Calculated properties

* monoclinic GaCrO3 [C2/c]: HSE theoretical minimum direct band gap 4.76 eV
* tetragonal ordered Mg0.5Hg0.5SiP2 [I-4]: HSE theoretical minimum direct band gap 2.22 eV, bandgap calculated with spin–orbit coupling (SOC) 2.19 eV
* tetragonal strontium disulfide [I4/mcm]: HSE theoretical minimum direct band gap 3.03 eV
* orthorhombic CsPrMnTe3 [Cmcm]: HSE (remark: 4f levels left out) theoretical minimum direct band gap 2.22 eV
* trigonal TlCrTeO6 [P-31c]: r²SCAN+U theoretical minimum direct band gap 0.73 eV
* defect chalcopyrite mercury gallium telluride: r²SCAN theoretical minimum direct band gap 1.11 eV
* rhombohedral Y6PoO12 [R-3]: r²SCAN+rVV10 theoretical minimum direct band gap 1.96 eV
* rhombohedral potassium tetraselenoantimonate [R3c]: HSE theoretical minimum direct band gap 2.39 eV
* rhombohedral ZnAl4As4Se [R3m]: HSE theoretical minimum direct band gap 2.48 eV, bandgap calculated with spin–orbit coupling (SOC) 2.03 eV
* monoclinic SrGa2As2 [P2_1/c]: HSE theoretical minimum direct band gap 1.75 eV
* orthorhombic lithium orthozirconate [Cmcm]: HSE theoretical minimum direct band gap 6.34 eV
* monoclinic YTa3O9 [P2_1/m]: MS2 theoretical minimum direct band gap 3.00 eV
* monoclinic Li5MoO5 [C2/m]: r²SCAN theoretical minimum direct band gap 0.89 eV
* Sr4As2O [I4/mmm]: HSE theoretical minimum direct band gap 1.90 eV
* cubic Na3SbSe4 [I-43m]: HSEsol theoretical minimum direct band gap 1.99 eV, bandgap calculated with spin–orbit coupling (SOC) 1.93 eV, density 4.12 g/cm^3, formation energy with respect to competing phases -6 meV atom⁻¹
* CuAu-ordered In0.5Al0.5As: HSEsol theoretical minimum direct band gap 1.53 eV, bandgap calculated with spin–orbit coupling (SOC) 1.42 eV, density 4.86 g/cm^3, formation energy with respect to competing phases 11 meV atom⁻¹